Computed values

Crystal & Symmetry & System & Functional & Remark & Result & experiment \\
\hline
Lu2HgS4 & Fd-3m & - & PET-OMat-S+D3(BJ) (machine-learned potential) & - & bulk modulus 71 GPa & - \\
Ga$_{2}$Al$_{3}$As$_{5}$ & I$\bar{4}$m2, No. 119 & (001) plane strained biaxially by -1.6% & revPBE+D3(BJ) & doubtful & mean electron mass 0.13 m_e & - \\
GaAlPSb & Pmm2, No. 25 & (010) plane strained biaxially by -2% & PBEsol & - & lattice constant a 4.007 Å; lattice constant b 4.148 Å; lattice constant c 5.686 Å; density 4.383 g/cm³; mean distance to the nearest neighbour 2.441 Å; shortest distance from Sb to its first shell of neighbours 2.581 Å & - \\
PtNi$_{3}$Si$_{4}$ & P2$_{1}$, No. 4 & uniaxially strained by +4.5% along [001] & PBE & - & lattice constant a 5.229 Å; lattice constant b 5.665 Å; lattice constant c 7.108 Å; density 7.627 g/cm³; mean distance to the nearest neighbour 2.326 Å; shortest distance from Si to its first shell of neighbours 2.274 Å & - \\
ZrSSe & - & atomically thin sheet & PBE & - & lattice constant a 3.741 Å; mean distance to the nearest neighbour 2.616 Å; height between the outermost atoms 3.030 Å & - \\
WTiGe$_{2}$ & Pmm2, No. 25 & - & PET-MAD-S 1.6 (machine-learned potential) & - & bulk modulus 149 GPa & - \\
PbGeAs$_{2}$ & R3m, No. 160 & - & LDA & - & lowest optical phonon at the zone centre (negative if imaginary) 37.85 cm⁻¹ & - \\
rhombohedral WS$_{2}$ & - & (0001) plane strained biaxially by -4.5% & GFN1-xTB (tight binding) & - & energy relative to the unstrained cell 57.05 meV/atom; mean in-plane stress, positive in tension -13.01 GPa & - \\
Hf$_{2}$IrNi & P4/mmm, No. 123 & - & MACE-MPA-0 (machine-learned potential) & - & volume 17 Å³/atom & - \\
B2NP & R3m & - & r2SCAN & - & lowest optical phonon at the zone centre (negative if imaginary) 307.2 cm⁻¹ & - \\
ZnBi$_{2}$Te$_{4}$ & - & atomically thin sheet, biaxially strained in plane by +1.2% & PBE & - & mean distance to the nearest neighbour 3.017 Å; height between the outermost atoms 10.69 Å; shortest distance from Bi to its first shell of neighbours 3.066 Å; longest distance from Bi to its first shell of neighbours 3.309 Å & - \\
Ge$_{2}$SSe & Pmn2$_{1}$, No. 31 & (010) plane strained biaxially by +1.5% & rev-vdW-DF2 & - & volume 23 Å³/atom & - \\
Ba3HfSn2O9 & P4/mmm & - & SevenNet-l3i5 (machine-learned potential) & - & volume 15 Å³/atom & - \\
SrMn$_{2}$Sb$_{2}$ & P$\bar{3}$m1, No. 164 & - & PBEsol & not the ground state & volume 25 Å³/atom & - \\
NaCl-type SnSe & - & - & PW91 & - & shear modulus (Hill average) 28.96 GPa; Young's modulus (Hill average) 72.68 GPa; elastic constant C11 125.1 GPa; elastic constant C12 11.58 GPa; elastic constant C44 17.80 GPa; Poisson's ratio (Hill average) 0.255 & SnSe (Pnma): Young's modulus 26.4 GPa (ultrasonic pulse echo), Poisson's ratio 0.37 (ultrasonic pulse echo); SnSe (α, Pnma): shear modulus 16 GPa \\
KLiTe2 & P63/mmc & at 0.5 GPa & PBE+D4 & - & volume 33 Å³/atom & - \\
Zr$_{2}$N & P4$_{2}$/mnm, No. 136 & 4 GPa & PBEsol & - & density of states within about 0.2 eV of the Fermi level 0.529 states/eV per atom & - \\
Ni$_{3}$Au$_{2}$Cd$_{3}$ & Pmmm, No. 47 & (001)-plane biaxial strain: +1.6%, cell clamped out of plane & PET-OMAD-S (machine-learned potential) & without LO-TO splitting & top optical phonon 193 cm-1 & - \\
CuAlCr$_{2}$S$_{6}$ & R3, No. 146 & - & PBEsol & - & energy of formation -0.6 eV/atom & - \\
SnTiO$_{4}$ & P$\bar{3}$m1, No. 164 & in the unit cell of GeTiO$_{4}$ & PBEsol & doubtful & calculated smallest direct gap 3.705 eV & - \\
NaLaHf2O6 & P4/mmm & - & HSE06@PBE & - & calculated smallest direct gap 5.599 eV & - \\
HgZn5Te6 & Cm & - & WC & - & calculated smallest direct gap 0.720 eV & - \\
HfN & Fm-3m & on the lattice of TiN & PET-MAD-S 1.6 (machine-learned potential) & - & bulk modulus 550 GPa & unstrained HfN (rock salt, Fm-3m): bulk modulus 306 GPa (from single-crystal elastic constants) \\
MgZn3O4 & Amm2 & +2% uniaxial strain along [100] & PET-OMAD-S (machine-learned potential) & - & volume 12 Å³/atom & - \\